Computed values

PET-OMAD-S+D3(BJ) (machine-learned potential) gives a freestanding sheet of TiHf$_{4}$SSe$_{9}$ (Cm) (1L nanosheet) a heat of formation of -1.1 eV/atom.